crystal & space group & case & theory & remark & formation energy [eV] \\
\hline
Mg$_{2}$Sc$_{2}$Cu & I4/mmm & neutral magnesium self-interstitial ($\mathrm{Mg_{i}}$), 25-atom cell, μ$_{i}$ = μ$_{i}$(pure element) & PET-MAD-S 1.6 (machine-learned potential) & - & 1.98 \\
SrNi$_{3}$Si$_{2}$ & P6$_{3}$/mmc & neutral missing strontium atom ($\mathrm{v_{Sr}}$), 36-atom cell, μ$_{i}$ = μ$_{i}$(pure element) & DFT (PBEsol) & - & 3.31 \\
PtPd$_{6}$Ag & P4/mmm & neutral platinum-on-palladium antisite defect ($\mathrm{Pt_{Pd}}$) (next to 2 Ag, 8 Pd and 2 Pt), 32-atom cell, μ$_{i}$ = μ$_{i}$(pure element) & r2SCAN+SOC & doubtful: it includes the strain energy of another functional's geometry & -0.04 \\
Y$_{2}$HfN$_{3}$ & I4/mmm & neutral hafnium-on-yttrium antisite defect ($\mathrm{Hf_{Y}}$), 30-atom cell, μ$_{i}$ = μ$_{i}$(pure element) & PET-OMAD-S (machine-learned potential) & - & -0.20 \\
KBiS$_{2}$ & P$\bar{3}$m1 & neutral bismuth-on-sulfur antisite defect ($\mathrm{Bi_{S}}$), 36-atom cell, μ$_{i}$ = μ$_{i}$(pure element) & MACE-MPA-0+D3(BJ) (machine-learned potential) & - & 2.50 \\
Sc$_{2}$Sn$_{3}$Bi & I4$_{1}$/amd & neutral bismuth-on-scandium antisite defect ($\mathrm{Bi_{Sc}}$), 24-atom cell, μ$_{i}$ = μ$_{i}$(pure element) & r2SCAN+SOC & doubtful: it includes the strain energy of another functional's geometry & 2.93 \\
ScNbGe & I4/mmm & neutral missing germanium atom ($\mathrm{v_{Ge}}$), 30-atom cell, μ$_{i}$ = μ$_{i}$(pure element) & HSE06 hybrid DFT & doubtful: it includes the strain energy of another functional's geometry & 3.60 \\
MoCoP & Pnma & neutral missing cobalt atom ($\mathrm{v_{Co}}$), 24-atom cell, μ$_{i}$ = μ$_{i}$(pure element) & DFT (PBEsol) & - & 1.60 \\
Sr3Zn8Ga3 & P-1 & neutral Zn vacancy (9-fold site), 28-atom cell, from the pure elements & HSE06 hybrid DFT & doubtful: it includes the strain energy of another functional's geometry & 0.55 \\
Zr6AuSn2 & P31m & neutral Sn-on-Zr antisite (4-fold site), 27-atom cell, from the pure elements & r2SCAN meta-GGA & - & 0.26 \\
KH3Cu2P2O8F2 & C2/m & neutral H vacancy (2-fold site), 36-atom cell, from the pure elements & DFT (PBEsol) & doubtful & 2.15 \\
Sc6As3SeS2 & C2/m & neutral Sc-on-As antisite (site 2 of 2), 36-atom cell, from the pure elements & DFT (PBEsol) & - & 4.97 \\
TiWCo8Al2 & P3m1 & neutral Al vacancy (next to 3 Al, 12 Co and 1 Ti), 36-atom cell, from the pure elements & DFT (PBEsol) & - & 2.82 \\
Sc3Co2Zn3 & P-62m & neutral Zn-on-Sc antisite, 24-atom cell, from the pure elements & HSE06 hybrid DFT & doubtful: it includes the strain energy of another functional's geometry & 1.10 \\
La$_{6}$GeBi$_{2}$Te$_{3}$ & C2/m & neutral germanium-on-tellurium antisite defect ($\mathrm{Ge_{Te}}$) (site 2 of 2), 36-atom cell, μ$_{i}$ = μ$_{i}$(pure element) & HSE06 hybrid DFT & doubtful: it includes the strain energy of another functional's geometry & 1.69 \\
MgIn$_{2}$HfO$_{6}$ & R3 & neutral missing indium atom ($\mathrm{v_{In}}$) (site 1 of 2), 40-atom cell, μ$_{i}$ = μ$_{i}$(pure element) & HSE06 hybrid DFT & doubtful: it includes the strain energy of another functional's geometry & 8.34 \\
Sc$_{4}$Ir$_{3}$Ag & P4/mmm & neutral missing silver atom ($\mathrm{v_{Ag}}$), 32-atom cell, μ$_{i}$ = μ$_{i}$(pure element) & r2SCAN meta-GGA & - & 1.11 \\
Pd3Ni3Sn2 & Pmmm & neutral Ni-on-Pd antisite (next to 4 Ni, 4 Pd and 4 Sn), 32-atom cell, from the pure elements & r2SCAN meta-GGA & - & 0.59 \\
Y3As2Bi & P-3m1 & neutral Bi vacancy, 24-atom cell, from the pure elements & r2SCAN meta-GGA & - & 2.58 \\
Hf$_{5}$TaRu$_{6}$ & Immm & neutral hafnium-on-ruthenium antisite defect ($\mathrm{Hf_{Ru}}$) (next to 6 Hf, 6 Ru and 2 Ta), 24-atom cell, μ$_{i}$ = μ$_{i}$(pure element) & r2SCAN+SOC & doubtful: it includes the strain energy of another functional's geometry & 2.63 \\
ScPdZn$_{4}$ & F$\bar{4}$3m & neutral missing palladium atom ($\mathrm{v_{Pd}}$), 24-atom cell, μ$_{i}$ = μ$_{i}$(pure element) & r2SCAN meta-GGA & doubtful & 2.03 \\
AgAl & C2/m & neutral oxygen interstitial defect ($\mathrm{O_{i}}$), silver-rich, 24 atoms/cell & DFT (PBEsol) & - & -3.56 \\
Ga$_{3}$Al$_{3}$NAs$_{5}$ & Pm & neutral nitrogen-on-gallium antisite defect ($\mathrm{N_{Ga}}$) (site 1 of 3), 24-atom cell, μ$_{i}$ = μ$_{i}$(pure element) & r2SCAN-L & doubtful: it includes the strain energy of another functional's geometry & 3.92 \\
TiV$_{2}$Si$_{6}$ & C222 & neutral missing vanadium atom ($\mathrm{Va_{V}}$), 36-atom cell, μ$_{i}$ = μ$_{i}$(pure element) & DFT (PBEsol) & - & 3.74 \\